According to r2SCAN+U, BaCrSbO6 in P312 has an electric field gradient (EFG) Vzz at oxygen nuclei of 5.66 ×10²¹ V/m², an EFG asymmetry parameter η at the O site of 0.61, a magnitude of the O quadrupole coupling constant of 3.50 MHz and a highest zero-field quadrupole resonance frequency of the O nuclei of 0.988 MHz. According to r2SCAN+U, MgTiW(PO4)3 in Cc has a mean Mg Bader volume of 5.4 Å3, a mean Ti Bader volume of 8.1 Å3, a mean W Bader volume of 11.3 Å3, a mean P Bader volume of 2.8 Å3 and a mean O Bader volume of 15.8 Å3. According to r²SCAN, ScCu in Pnma has a ΔEf of -0.24 eV atom⁻¹. According to HSE06, Cs3LaAc2O6 in C2/m has a calculated Eg (direct) of 3.81 eV, a calculated band-gap energy (incl. SOC) of 3.61 eV and a calculated spin-orbit-corrected direct band-gap energy of 3.61 eV. At the r²SCAN level, Ga2GeSe in I-42d shows a ΔEf of -0.35 eV atom⁻¹. At the r2SCAN+U level, ordered spinel Li2MgMn3O8 shows a Mn 3d PDOS per atom integrated over occupied states of 4.8, a manganese 3d band centre (filled states only, valence band top at zero) of -3.54 eV, an O 2p PDOS per atom integrated over occupied states of 5.0 and an oxygen 2p band centre (filled states only, valence band top at zero) of -2.40 eV. According to r²SCAN, RbBe2(BO3)F2 in R32 has a G-modulus of 39.5 GPa, a Young modulus of 95.8 GPa, a ν of 0.21, a calculated density of 2.96 g/cm³, a bulk modulus −V(∂P/∂V) of 33.9 GPa and an elastic anisotropy (universal index) of 5.0. According to r²SCAN, TlH2PO3Se in Cm has a ΔE(VB1–VB2) of 0.41 eV. At the r²SCAN level, Li2AuGe in F-43m shows an elastic tensor component C11 of 88.9 GPa, an elastic tensor component C12 of 63.1 GPa and an elastic tensor component C44 of 65.5 GPa. At the r2SCAN+rVV10 level, Y4SnPTe2 in P2/m shows an elastic tensor component C11 of 124 GPa, an elastic tensor component C12 of 35.7 GPa, an elastic tensor component C13 of 46.5 GPa, an elastic tensor component C22 of 123 GPa, an elastic tensor component C23 of 47.4 GPa and an elastic tensor component C33 of 108 GPa. According to r2SCAN+rVV10, 2H-WS2 has an elastic tensor component C11 of 253 GPa, an elastic tensor component C12 of 61.1 GPa, an elastic tensor component C13 of 13.7 GPa, an elastic tensor component C33 of 38.8 GPa and an elastic tensor component C44 of 8.5 GPa. According to r2SCAN+U, NiFe3V2(PO4)6 in P1 has a mean Ni Bader volume of 8.7 Å3, a mean Fe Bader volume of 7.6 Å3, a mean V Bader volume of 8.2 Å3, a mean P Bader volume of 2.8 Å3 and a mean O Bader volume of 14.7 Å3. According to r2SCAN+U, CuZnP4O12 in C2/c has a magnetic moment per atom of 0.00 μB/atom. According to r2SCAN+rVV10, Sr2AuAs in R-3m has a bulk-to-shear modulus ratio of 1.78, a longitudinal wave velocity of 3.17 km/s, a transverse elastic wave velocity vt of 1.80 km/s, a mean sound speed of 2.00 km/s, a θ_Debye of 188 K and a minimum lattice contribution to the thermal conductivity of 0.38 W m-1 K-1. According to r²SCAN, MgScTiS4 in Imma has a Sc 3d PDOS per atom integrated over occupied states of 1.6, a Ti 3d PDOS per atom integrated over occupied states of 2.6, a centroid of the occupied Ti 3d PDOS (EF = 0) of -2.72 eV, a S 3p PDOS per atom integrated over occupied states of 5.0 and a centroid of the occupied S 3p PDOS (EF = 0) of -3.65 eV. In the lab, K2SiO3 (phase not stated) shows a refractive index of 1.528 (at 589 nm, greatest principal value, 298 K). At the r2SCAN shifted to the HSE06 gap level, K2SiO3 in Cmce shows a real part of the refractive index for E ∥ a at 589 nm of 1.57, a refractive index along the b axis at 589 nm of 1.58 and a c-axis refractive index at 589 nm of 1.57. At the r2SCAN+rVV10 level, Cs2Na3Cl5 in Immm shows a ΔE(VB1–VB2) of 0.00 eV. According to r²SCAN, V6IrSi in Pm-3 has a L* (CIELAB colour) of 84, an a* of 0.00, a b* coordinate in CIELAB colour space of 1 and a CIELAB chroma C* of 2. According to r²SCAN, SrLa2Fe6Si6 in I4/mmm has an average Sr Bader charge of 1.36 e, an average La Bader charge of 1.49 e, an average Fe Bader charge of -0.02 e and an average Si Bader charge of -0.71 e. According to r²SCAN, Mg3Cu8Ag in P3m1 has an ε″ (interband, 0.5 eV) of 108, an ε″ (interband, 0.75 eV) of 45, an ε″ (interband, 1 eV) of 25, an ε″ (interband, 1.25 eV) of 18, an ε″ (interband, 1.5 eV) of 11 and an ε″ (interband, 2 eV) of 7.9. At the r²SCAN level, Li4Ga3Si3O12Br sodalite shows an O 2p PDOS per atom integrated over occupied states of 5.1, an oxygen 2p band centre (filled states only, valence band top at zero) of -2.53 eV, a Br 4p PDOS per atom integrated over occupied states of 5.7 and a bromine 4p band centre (filled states only, valence band top at zero) of -0.05 eV. At the HSE06 level, BiCmBr6 in C2 shows a calculated band gap of 4.27 eV. According to r²SCAN, Ta3CuAl2C in Fd-3m has a λ at the reflectance dip of 430 nm and a reflectance at the local minimum of the reflection spectrum of 40 %. According to r²SCAN, Sc4MgRh2Pd in R-3m has an elastic tensor component C11 of 163 GPa, an elastic tensor component C12 of 86.5 GPa, an elastic tensor component C13 of 83.2 GPa, an elastic tensor component C33 of 160 GPa, an elastic tensor component C44 of 38.4 GPa and an elastic tensor component C14 of -1.3 GPa. According to HSE06, Tl2MgNp3O12 in C2/m has a calculated band gap of 2.54 eV. At the r2SCAN shifted to the HSE06 gap level, Na2LiGaP2 in Ibam shows a calculated offset of the absorption onset above the band gap of 0.92 eV, a direct absorption edge (α = 10 μm⁻¹) of 2.93 eV, an absorption coefficient at 589 nm from direct transitions of 0.12 per μm and a η_max of an ideal 0.5 μm thick solar cell (direct transitions only) of 8.5 %. According to r²SCAN, LaAuInGa2 in Imm2 has an average La Bader charge of 1.54 e, an average Au Bader charge of -1.31 e, an average In Bader charge of 0.13 e and an average Ga Bader charge of -0.18 e. According to r²SCAN, La4IrZn in F-43m has an interstitial electron count per f.u. of 0.04. At the r²SCAN level, LaLuNi2Si4 in Amm2 shows a plasma frequency ωp of 4.43 eV, an rms electron group velocity at EF of 6.03 ×10⁵ m/s, an electrical resistivity times electron MFP of 15.8 ×10⁻¹⁶ Ω m², a minimum unscreened plasma frequency of 3.49 eV, a largest intraband plasma frequency of 4.89 eV and a ρ0λ along the best axis of 13.2 ×10⁻¹⁶ Ω m². According to HSE06, BaTiIrO6 in P312 has a calculated Eg (direct) of 2.04 eV. At the r²SCAN level, YNiRh2Si2 in Imma shows an average Y Bader charge of 1.78 e, an average Ni Bader charge of -0.47 e, an average Rh Bader charge of -1.06 e and an average Si Bader charge of 0.40 e. At the r²SCAN level, Ti2MoAl in Fm-3m shows an elastic tensor component C11 of 222 GPa, an elastic tensor component C12 of 126 GPa and an elastic tensor component C44 of 56.3 GPa.